Compound, Theory, Remark, 0 K thermochemical threshold energy [eV]
the gas-phase ion-pair formation e⁻ + TeMeBr → TeMe⁺ + Br⁻ + e⁻, r²SCAN-D4//ωB97X-D3(BJ), not checked against measurements, 7.18